DFT results

a-In–Ga–Zn–O with cation ratio In:Ga:Zn = 3:1:2, O atom (neighbours Ga at 1.82 Å (which has 4 O), Zn at 2.00 Å (3 O), In at 2.11 Å (5 O), Zn at 2.24 Å (6 O); 2.41 Å from the defect) at an O vacancy holding one H (charge -1; as H on metal; the missing O was bonded to 1 In and 2 Zn; nearest metals Zn at 1.8 Å, In at 1.9 Å, Zn at 1.9 Å, In at 3.1 Å and Ga at 3.5 Å) by r²SCAN (remark: not checked against measurements; a learned potential made the glass; it may ionize in a larger cell; metals trap two of the electrons, and in HSE06 such forms are almost never as stable as charge +1; without the cell's charged background, about 0.2 eV higher per unit of positive charge; with the core hole its sign may differ) → initial-state chemical shift of the O 1s binding energy from its mean in the defect-free film -0.24 eV, initial-state O 1s core-level binding energy shift relative to the same atom in the defect-free structure -0.38 eV
V2AlC (P6_3/mmc), one Cl atom captured by the Al monovacancy, vacancy creation plus Cl insertion beside 3 V, HCl dissociating to supply Cl and give off H2, removed Al at the pure element's chemical potential by RPBE on rescaled r2SCAN geometries (remark: not checked against measurements) → dissolution energy neglecting zero-point vibrations 3.40 eV, solution energy with zero-point vibrational energy (ZPVE) evaluated at the r2SCAN level 3.41 eV
3C-SiC, chlorine replacing carbon (Cl_C), charge state +2, 1 unpaired electron by HSE06 (partly with r2SCAN force constants) + T-matrix (remark: not checked against measurements; the defect's scattering is probably a little low; a charged defect's resonance can depend on the cell's size; leaves out scattering by the defect's spin or reorientation; from a small supercell, whose images affect the defect strongly) → lowest-lying phonon scattering resonance frequency, phase-shift derived, sharp or broad 6.4 THz
MgF2 (P4_2/mnm), rutile structure, uniaxial tensile stress along [001] by r²SCAN (remark: not checked against measurements; approximate; only a few wavevectors were tested) → σ_true at first loss of stability (by phonon softening) 21.2 GPa, relative elongation ΔL/L0 at the first loss of stability 18.9 %
hydroxylated α-cristobalite SiO2(101) (single silanols, 4.9 OH/nm²), band of the antisymmetric C-H stretch of CH3 bonded to N (the lower in wavenumber of 2 such; 5 modes per cell) at the reacting site after the step La-O-H* + Hf(NMe2)4 → La-O-Hf(NMe2)3* + HNMe2 (earlier: LaCp3 binds at O-H and loses Cp as CpH, then H2O replaces the grafted group's Cp with OH, releasing CpH (twice)), computational cell 1.6 nm² in area by r2SCAN+rVV10 (remark: not checked against measurements; other bonds also changed, which the equation doesn't show; the product may have lower forms) → infrared intensity per cell for polarization perpendicular to the surface 73 km/mol
Ti2AlC (P6_3/mmc), migration of the vanadium interstitial by r²SCAN → magnetic moment of V at the transition state 2.07 μ_B, V_rel (saddle point) 12.5 Å^3, minimum V-Al distance at the transition state 2.68 Å, minimum V-Ti distance at the transition state 2.75 Å
reaction Hf(cyclo[C(CH2)CHCHCHCH])(CH3O)(MeCp)(CH3)* → Hf(CH3O)(MeCp)(CH3)* + cyclo[C(CH2)CHCHCHCH]* on Si-terminated HfSi(210) (axes b < c < a) by optB88-vdW//rev-vdW-DF2 (remark: this method puts whole depositions too far uphill; an adsorbate's ring lies on the surface, and has nearly left its metal) → reaction energy with each species adsorbed separately -0.84 eV
Si, complex of nickel in an interstitial position and bismuth on a lattice site (Ni_i–Bi_Si), total magnetic moment 0 μB for q = +1 and 1 μB for q = 0 by HSE06 (remark: the pair isn't bound at some charges) → (1+/0) level relative to the valence band maximum 1.05 eV, (1+/0) level's depth below the conduction band minimum 0.09 eV
Sc_Hf in free-standing monolayer 1T-HfS2 by r2SCAN+rVV10+SOC (remark: depends on the cell's size; such values missed their lab check) → (1+/0) level relative to the valence band maximum -0.78 eV, (1+/0) level's depth below the conduction band minimum 2.35 eV, (+1/0) charge transition level relative to the vacuum level -7.42 eV
single Pb atom on freestanding monolayer 1H-WSe2 with an O_Se substitutional defect in the upper face, at the saddle point for penetration through the sheet by r2SCAN+rVV10 → height above the mid-plane of the sheet -1.67 Å, Bader charge on the Pb atom 0.59 e, Hirshfeld moment on Pb 0.12 μ_B, net spin magnetization 0.0 μ_B, r_min(Pb–Se) 2.48 Å, r_min(Pb–W) 2.67 Å
MoOCl4* dissociation to MoOCl3* + Cl* on CH3/Mo(321) with 7.2 CH3 species/nm², slab area 1.11 × 10⁻¹⁴ cm² per cell by optB88-vdW//rev-vdW-DF2 (remark: the same calculation in rev-vdW-DF2 missed its lab check on clean surfaces' barriers; the saddle has no imaginary mode on a rigid slab; the layer rearranges into a higher form than its reference, and a lower one may exist; the search may have missed a lower arrangement of the layer) → ETS(covered) − ETS(clean), both relative to the gas phase 3.96 eV
a-In–Ga–Zn–O with cation ratio In:Ga:Zn = 5:1:6, O atom (bonded to 3 In and 1 Zn; 3.27 Å from the defect) at an O vacancy with one H 2.6 Å away (charge -1; as H on metal; the missing O was bonded to 2 In and 2 Zn; the metals nearest to the vacant site are In at 1.6 Å, In at 1.9 Å, Zn at 2.6 Å, Zn at 2.7 Å and Zn at 2.9 Å) by r²SCAN (remark: such values missed their lab check; a learned potential made the glass; it may ionize in a larger cell; metals trap two of the electrons, and in HSE06 such forms are almost never as stable as charge +1) → ¹⁷O quadrupole coupling constant (C_Q) 2.99 MHz, EFG asymmetry parameter η 0.28
bare w-ZnO(10-10), Si atom (in C4H12NSi; bonded to 2 H and N, and to O of the surface) of the adsorbed product of the step SiH2(NEt2)2 → SiH2(NEt2)* + NEt2*, surface coverage 0.75 nm⁻² by r2SCAN on r2SCAN+rVV10 geometries (remark: the product may have lower forms) → ground-state Bader charge of Si 2.88 e, Si Bader charge (core-hole state, incl. hole charge) 2.41 e, change in adsorbate Bader electron population from the ground state to the core-hole state (overestimates electron transfer) 0.33
monoclinic HfO2 (P2_1/c), complex of sulfur replacing oxygen and niobium replacing hafnium (S_O–Nb_Hf), charge +1, on the O site with 3 Hf at 2.04 to 2.14 Å, atom: Nb with 6 O at 1.93 to 2.25 Å and 1 S at 2.32 Å, part of the defect by r2SCAN ΔSCF (remark: such values missed their lab check, which had only other elements) → Nb 3d BE shift referenced to the niobium-on-hafnium defect with charge +1 -0.53 eV, initial-state component of the Nb 3d XPS chemical shift, referenced to niobium substituting for hafnium in the +1 charge state -0.33 eV, Nb 3d XPS shift due to final-state effects (referenced to niobium substituting for hafnium in the +1 charge state) -0.20 eV
pristine Ru(0001), one impact of a neutral 25 eV H atom, 0° off-normal, 0 K slab, initial line of flight 0.77 Å from Ru in the top layer and 1.30 Å from Ru at z = 2.0 Å, depth z positive into the slab from the outermost host atom by r2SCAN molecular dynamics (remark: one trajectory, not a mean; leaves out the loss to the electrons, which may be larger) → projectile–nearest-atom separation at 13.5 fs 2.67 Å
reaction Ti(CH3)2Cp2* → Ti(cyclo[CCHCHCHCH])(CH3)2(Cp)* + H* on Si-terminated C54-TiSi2(111) precovered with 8.8 Cl per nm², slab area 1.82 × 10⁻¹⁴ cm² per cell by harmonic transition-state theory on RPBE//rev-vdW-DF2 (remark: the surface itself rearranges; the layer rearranges into a lower form than its reference; the barrier may be far too high, as the path may not begin at the reactant's lowest pose; counts from the reactant's rearranged layer; the top may be too high, as its layer is in a higher form than the reactant's; may include a further rebuilding of the surface; may be too fast, as any rise to the separated fragments isn't counted; the reactant is unbound in this method, so this means little) → log10 k_fwd (s⁻¹) at 200 °C -19.5, log10 k_fwd (s⁻¹) at 300 °C -13.7, log10 k_fwd (s⁻¹) at 400 °C -9.7